Simulation summary

La-doped wurtzite Al₀.₆₇Sc₀.₃₃N with La on 16.7% of cation sites, (0001)-oriented film at -2% biaxial strain, single Al₂₄Sc₁₆La₈N₄₈ special quasirandom structure, monodomain / GGA-PBEsol (remark: not checked against measurements) / elastic constant C11: 191 GPa / elastic constant C12: 134 GPa / elastic constant C13: 113 GPa / elastic constant C33: 194 GPa / elastic constant C44: 46 GPa
W at the (20-21)[1-210] symmetric tilt grain boundary in hcp Ru, substituting for Ru, 1.39 solute atoms per nm² / LAK + Landauer transport (remark: the same calculation in r2SCAN missed its lab check on pure metals' clean boundaries; may not be converged) / specific resistance added to the clean boundary's: 0.059 fΩ m² / specific resistance: 0.525 fΩ m² / mean electron reflection probability: 44.1 % / Landauer conductance per area: 0.8407 ×10¹⁵ S/m²
zinc-blende InP (F-43m), interstitial In, charge +1, atom: P with 5 In at 2.57 to 2.70 Å, 2.7 Å from the defect / r2SCAN ΔSCF (remark: such values missed their lab check, which had only other elements; one k-point can split like atoms by about 0.3 eV) / core-level P 2p binding-energy shift (relative to the perfect crystal): 0.27 eV / initial-state part of the P 2p shift (relative to the perfect crystal): 0.47 eV / final-state (screening) part of the P 2p shift (relative to the perfect crystal): -0.20 eV
a free-standing (111) film of 2 cation layers cut from polar orthorhombic (Pca21) HfO2, polar axis c, with 1 × (OH⁻ added on the positive face and H⁺ added on the negative face) per 45 Å² cell / r2SCAN+rVV10 (remark: not checked against measurements) / surface energy (mean of both faces, relative to the crystal and free H2O at 0 K): 1.27 J/m2 / energy relative to the bulk monoclinic (P21/c) phase and free H2O at 0 K: 932.9 meV per cation / energy of the crystal that it was cut from relative to the bulk monoclinic (P21/c) phase: 44.8 meV per cation / energy change from the bare film (per pair of charges put on the faces, taking up H2O, negative if favorable): -1.885 eV